DFT results

| compound | space group | system | theory | lattice mismatch strain with the SrTiO3(001) substrate at the best simple match [%] | minimum coincidence cell area A_min on SrTiO3(001) for misfit up to 2% [Å²] |
|---|---|---|---|---|---|
| Ca2ZrS4 | Cmmm | substrate: SrTiO3(001) | r²SCAN+rVV10 | 1.2 | 61 |